Simulation summary

ordered MoSeTe0.5S0.5, two-dimensional crystal
functional: PBE
enthalpy of formation: -0.52 eV atom⁻¹

ordered In0.25Ga0.75Se0.75S0.25 [P3m1]
functional: PBE+D3(BJ)
enthalpy of formation: -0.56 eV atom⁻¹

Ta2NbC3 [C2/m]
functional: PBEsol
enthalpy of formation: -0.67 eV atom⁻¹

titanium molybdenum nitride (TiMoN) [I41md]
functional: r²SCAN
remark: doubtful: it includes the strain energy of another functional's geometry
enthalpy of formation: -0.92 eV atom⁻¹

ferroelectric lithium metaniobate
functional: PBEsol
enthalpy of formation: -2.71 eV atom⁻¹
measured: formation enthalpy = -1338 kJ/mol

monoclinic disodium carbonate
functional: RPBE+D3
remark: doubtful: it includes the strain energy of another functional's geometry
enthalpy of formation: -1.77 eV atom⁻¹
measured: formation enthalpy = -1130.7 kJ/mol, or -1.9531 eV/atom (298.15 K)

ordered Sr1.5Ca1.5AuHg [Amm2]
functional: PBEsol
enthalpy of formation: -0.57 eV atom⁻¹

rubidium calcium cadmium chloride (Rb4Ca3CdCl12) [Im-3m]
functional: SevenNet-l3i5+D3(BJ) (machine-learned potential)
enthalpy of formation: -2.20 eV atom⁻¹

SnCSi4 [Cm]
functional: r²SCAN
enthalpy of formation: 0.46 eV atom⁻¹

InWO3 [Pm-3m]
functional: PBEsol
enthalpy of formation: -1.62 eV atom⁻¹

bismuth silicide (Bi5Si3) [Pm-3m]
functional: PET-OMat-S (machine-learned potential)
enthalpy of formation: 0.45 eV atom⁻¹

Na2CrO4 [Cmcm]
functional: PBEsol
enthalpy of formation: -1.98 eV atom⁻¹
measured: formation enthalpy = -1334 kJ/mol (298 K)

ordered WTe0.75S0.25Se [Pm]
functional: r2SCAN+rVV10
enthalpy of formation: -0.44 eV atom⁻¹

indium gallium aluminum phosphide (InGa2Al3P6) [Cm]
functional: PBE+D3(BJ)
remark: doubtful: it includes the strain energy of another functional's geometry
enthalpy of formation: -0.44 eV atom⁻¹

SnSb2Te4 [R-3m], two-dimensional crystal, 1 layer
functional: LDA
enthalpy of formation: -0.13 eV atom⁻¹

platinum palladium silicide (PtPdSi2) [Pm]
functional: PBEsol
enthalpy of formation: -0.69 eV atom⁻¹

titanium monoaluminide [P4/nmm]
functional: vdW-DF-cx
remark: doubtful: it includes the strain energy of another functional's geometry
enthalpy of formation: -0.18 eV atom⁻¹
measured: TiAl (δ): formation enthalpy = -0.383 eV/atom

ordered Bi2S1.5Se1.5, two-dimensional crystal
functional: LDA
remark: doubtful: it includes the strain energy of another functional's geometry
enthalpy of formation: -0.30 eV atom⁻¹

HfZr3O8 [P-42m]
functional: PBE
enthalpy of formation: -3.45 eV atom⁻¹

Hf3Ti3Mo2N4 [C2]
functional: rSCAN
remark: doubtful: it includes the strain energy of another functional's geometry
enthalpy of formation: -1.18 eV atom⁻¹

ordered Cd0.5Zn0.5PS3 [C2]
functional: PET-OMat-S+D3(BJ) (machine-learned potential)
enthalpy of formation: -0.52 eV atom⁻¹

Ba3Sr3GaBiO2 [P-4m2]
functional: PBE
enthalpy of formation: -1.36 eV atom⁻¹

Ga3Se2S [Cm]
functional: PET-OMat-S+D3(BJ) (machine-learned potential)
enthalpy of formation: -0.61 eV atom⁻¹

In2Al5PAs6 [Cm]
functional: PBEsol
remark: doubtful: it includes the strain energy of another functional's geometry
enthalpy of formation: -0.37 eV atom⁻¹

palladium nickel germanide (PdNiGe2) [Pmn21]
functional: optB88-vdW
remark: doubtful: it includes the strain energy of another functional's geometry
enthalpy of formation: -0.32 eV atom⁻¹

Sn2AsPCl2 [Pm]
functional: LDA
remark: doubtful: it includes the strain energy of another functional's geometry
enthalpy of formation: -0.40 eV atom⁻¹

ordered InSe0.5S0.5 [P63mc]
functional: rVV10
enthalpy of formation: -0.54 eV atom⁻¹

ordered LiInTa0.5Nb1.5N4 [C222]
functional: PBEsol
enthalpy of formation: -0.71 eV atom⁻¹

PbB2C2 [I4/mcm]
functional: r²SCAN
remark: doubtful: it includes the strain energy of another functional's geometry
enthalpy of formation: 0.30 eV atom⁻¹

MoGeSi [I4mm]
functional: LDA
enthalpy of formation: -0.32 eV atom⁻¹

manganese iron phosphide (MnFeP2) [Pmn21]
functional: r²SCAN
remark: doubtful: it includes the strain energy of another functional's geometry
enthalpy of formation: -0.42 eV atom⁻¹

NbSnSeS3 [Pm]
functional: PBE+D3(BJ)
enthalpy of formation: -0.72 eV atom⁻¹